Computed values

Mg2RuCl6 [C2/m] / G0W0 with spin-orbit coupling / calculated band-gap energy 4.14 eV
ZnBeSi2N4 [Pc] / HSEsol / calculated band-gap energy 6.16 eV